Simulation summary

compound; symmetry; case; functional; result
Li₃NbO₄ (lithium orthoniobate); Pmn2₁, no. 31; at T = 300 K; r2SCAN; "frequency below which heat is carried (50%) 72 cm-1; frequency below which heat is carried (90%) 258 cm-1"
B₄Ba₅F₂O₁₀; C2/c, no. 15; -; r2SCAN; "rms displacement along one axis at 0 K (Ba) 0.039 Å; rms displacement along one axis at 0 K (B) 0.056 Å; rms displacement along one axis at 0 K (O) 0.067 Å; rms displacement along one axis at 0 K (F) 0.070 Å"